| crystal | case | theory | ΔS(298 K, 1 bar) relative to separated reactants [J/(mol K)] | length of the additional Mo-N bond between the two reactants [Å] | Mayer bond order of the extra molybdenum–nitrogen bond connecting the two reactant fragments | Hirshfeld partial charge summed over the first reactant's atoms [e] |
|---|---|---|---|---|---|---|
| reactant complex of the gas-phase reaction Mo(cyclo[CH2CHCHCHCHCHCH])(CO)2 + Si(OH)(NH2)3 → MoH(cyclo[CH2CHCHCHCHCHCH])(OSi(NH2)3)(CO)2 | singlet; second reactant: a molecular model of a silanol on nitride; surface modeled: silicon nitride | ωB97X-D3(BJ) | -198.9 | 2.31 | 0.38 | -0.17 |